Relaxed structures from a DFT study of the etch step (*O)2Si(OH)2 + H2O(g) → (*O)Si(OH)3 + *OH (H2O breaking the Si-O back bond; once the site has reacted with 1 H2O) on α-cristobalite SiO2(101) with 4.9 NH2 per nm²

They can include metastable forms, forms that only their symmetry keeps from distorting, and reference structures, such as a clean host or a free molecule. Many lattices were held, and may come from another functional. Learned potentials proposed many of the starting structures, and made any amorphous part.

A slab (27 H, 7 N, 59 O and 32 Si atoms), relaxed in r2SCAN+rVV10 with the first 40 atoms held:
125
Lattice="12.8567 0 0 -2.0524 12.6918 0 0 0 22.5" pbc="T T F"
H 7.08 2.814 6
H 3.353 5.987 6
H -0.375 9.16 6
H 8.755 12.333 6
H 1.73 0.184 6.474
H 10.859 3.357 6.474
H 7.132 6.53 6.474
H 3.405 9.703 6.474
O 5.86 1.102 7.332
O 2.133 4.275 7.332
O 11.262 7.448 7.332
O 7.535 10.621 7.332
Si 6.589 2.542 7.355
Si 2.862 5.715 7.355
Si -0.866 8.888 7.355
Si 8.264 12.061 7.355
Si 2.254 0.295 7.843
O 9.267 0.518 7.774
Si 11.383 3.467 7.843
O 5.539 3.691 7.774
Si 7.656 6.64 7.843
O 1.812 6.864 7.774
Si 3.929 9.813 7.843
O 10.941 10.037 7.774
O 0 2.816 7.898
O 9.129 5.989 7.898
O 5.402 9.162 7.898
O 1.675 12.335 7.898
Si 5.232 0.017 8.345
O 2.383 1.84 8.29
Si 1.505 3.19 8.345
O 11.512 5.013 8.29
Si 10.634 6.363 8.345
O 7.785 8.186 8.29
Si 6.907 9.536 8.345
O 4.058 11.358 8.29
O 7.806 2.577 8.414
O 4.078 5.75 8.414
O 0.351 8.923 8.414
O 9.481 12.096 8.414
Si 5.374 4.893 8.848
Si 9.101 1.717 8.853
O 10.408 2.668 8.872
O 6.68 5.846 8.867
Si 1.648 8.065 8.853
O 2.955 9.019 8.864
Si 10.78 11.238 8.856
O -0.774 12.194 8.863
O 5.266 0.643 9.833
O 1.553 3.865 9.806
O 10.671 7.033 9.809
O 6.991 10.136 9.833
O 5.161 4.322 10.345
O 8.87 1.12 10.353
O 1.445 7.506 10.354
O 10.586 10.692 10.364
H 5.617 12.014 10.867
Si 4.58 0.472 11.288
Si 0.965 3.686 11.293
O 9.199 5.493 11.315
Si 10.042 6.871 11.282
Si 6.32 9.995 11.292
O 1.721 11.759 11.301
O 0.23 2.251 11.356
O 5.463 8.633 11.421
O 5.311 11.275 11.418
O 3.589 1.713 11.581
O -0.072 4.881 11.606
O 9.061 8.115 11.592
Si 9.524 1.424 11.821
Si 5.746 4.526 11.837
O 10.988 0.758 11.865
Si 1.986 7.717 11.866
Si -1.727 10.901 11.878
O 7.221 3.888 11.958
O 3.451 7.056 12.024
O -0.275 10.218 12.049
O 9.647 3.009 12.104
O 5.833 6.09 12.241
Si 8.741 4.334 12.343
O 2.114 9.28 12.26
O -1.579 12.462 12.276
H 4.341 12.496 12.304
O 5.731 0.512 12.439
Si 12.482 1.149 12.373
O 2.176 3.757 12.366
O 11.232 6.846 12.372
Si 4.973 7.454 12.418
O 7.477 10.029 12.412
Si 1.256 10.652 12.393
Si 3.433 2.814 12.771
Si -0.314 5.982 12.782
Si 8.815 9.186 12.794
O 8.587 0.719 12.924
O 4.794 3.707 12.874
O 0.976 6.964 12.885
O 10.092 10.178 12.893
H 6.516 2.458 13.875
N 8.969 4.899 13.932
N 1.542 11.31 13.936
N -0.259 1.785 13.95
H -0.389 2.791 14.048
N 5.228 8.003 14.015
H 8.806 5.889 14.103
H 1.328 12.293 14.088
H 4.943 8.949 14.239
N 3.17 2.046 14.267
N -0.568 5.199 14.273
N 8.585 8.379 14.277
Si 7.956 0.846 14.411
H 4.086 12.23 14.438
H 2.197 1.914 14.529
H 11.312 5.049 14.513
H 7.613 8.248 14.54
O 7.165 2.268 14.567
H 12.08 1.312 14.682
H 8.557 4.334 14.666
H 4.975 7.382 14.772
H 1.301 10.767 14.753
O 4.987 12.246 14.789
H 3.733 2.312 15.061
H -0.032 5.49 15.077
H 9.144 8.66 15.068
O 9.217 0.865 15.448
H 9.014 0.632 16.355

A slab (27 H, 7 N, 59 O and 32 Si atoms), relaxed in r2SCAN+rVV10 with the first 40 atoms held:
125
Lattice="12.8567 0 0 -2.0524 12.6918 0 0 0 22.5" pbc="T T F"
H 7.08 2.814 6
H 3.353 5.987 6
H -0.375 9.16 6
H 8.755 12.333 6
H 1.73 0.184 6.474
H 10.859 3.357 6.474
H 7.132 6.53 6.474
H 3.405 9.703 6.474
O 5.86 1.102 7.332
O 2.133 4.275 7.332
O 11.262 7.448 7.332
O 7.535 10.621 7.332
Si 6.589 2.542 7.355
Si 2.862 5.715 7.355
Si -0.866 8.888 7.355
Si 8.264 12.061 7.355
Si 2.254 0.295 7.843
O 9.267 0.518 7.774
Si 11.383 3.467 7.843
O 5.539 3.691 7.774
Si 7.656 6.64 7.843
O 1.812 6.864 7.774
Si 3.929 9.813 7.843
O 10.941 10.037 7.774
O 0 2.816 7.898
O 9.129 5.989 7.898
O 5.402 9.162 7.898
O 1.675 12.335 7.898
Si 5.232 0.017 8.345
O 2.383 1.84 8.29
Si 1.505 3.19 8.345
O 11.512 5.013 8.29
Si 10.634 6.363 8.345
O 7.785 8.186 8.29
Si 6.907 9.536 8.345
O 4.058 11.358 8.29
O 7.806 2.577 8.414
O 4.078 5.75 8.414
O 0.351 8.923 8.414
O 9.481 12.096 8.414
Si 9.103 1.72 8.849
O 10.41 2.67 8.871
Si 5.375 4.893 8.85
O 6.683 5.842 8.868
Si 1.648 8.065 8.851
O 2.954 9.019 8.866
Si 10.782 11.238 8.857
O -0.773 12.196 8.865
O 5.249 0.687 9.811
O 1.544 3.835 9.82
O 10.681 6.997 9.824
O 6.933 10.164 9.829
O 5.163 4.317 10.348
O 8.885 1.159 10.356
O 1.438 7.502 10.351
O 10.612 10.676 10.364
Si 4.578 0.481 11.259
Si 0.943 3.629 11.297
O 9.268 5.384 11.337
Si 10.075 6.786 11.299
O 5.668 8.382 11.28
Si 6.35 9.854 11.304
O 1.854 11.711 11.32
O 0.187 2.201 11.354
O 3.459 1.611 11.567
O -0.09 4.825 11.618
O 9.071 8.003 11.622
O 5.206 10.912 11.743
Si 9.507 1.368 11.836
O 10.959 0.69 11.943
O 7.226 3.814 11.945
Si 5.739 4.439 11.854
O 3.493 7.016 11.944
Si 2.02 7.67 11.851
Si -1.683 10.862 11.875
H 6.64 0.771 11.96
O -0.203 10.24 12.033
H 5.562 11.664 12.237
O 9.623 2.921 12.255
O 2.148 9.221 12.293
O -1.589 12.42 12.302
O 5.762 0.723 12.36
Si 12.47 1.102 12.395
O 2.147 3.694 12.381
Si 8.731 4.274 12.384
O 5.813 5.965 12.371
O 11.27 6.807 12.385
Si 5.018 7.377 12.37
O 7.559 9.963 12.373
Si 1.338 10.618 12.4
O 8.472 0.6 12.843
Si 3.39 2.723 12.759
O 4.778 3.572 12.843
Si -0.281 5.936 12.792
Si 8.871 9.112 12.794
O 1.031 6.888 12.872
O 10.174 10.075 12.879
N 5.218 8.082 13.914
N 1.649 11.29 13.937
N -0.235 1.75 13.965
H 6.415 2.344 13.957
N 8.905 4.896 13.957
H 4.966 9.06 14.006
H -0.371 2.755 14.063
H 8.75 5.892 14.098
H 1.378 12.257 14.102
N 3.152 1.948 14.26
N -0.531 5.17 14.293
N 8.624 8.348 14.299
H 4.055 12.05 14.273
Si 7.89 0.728 14.375
H 2.175 1.795 14.502
O 7.142 2.163 14.571
H 11.35 5.045 14.55
H 7.648 8.255 14.565
H 12.125 1.274 14.708
H 8.487 4.355 14.704
H 4.874 7.567 14.714
O 4.919 12.125 14.708
H 1.47 10.732 14.76
H 3.669 2.284 15.059
H 0.022 5.456 15.087
H 9.19 8.634 15.084
O 9.192 0.708 15.353
H 9.022 0.564 16.286
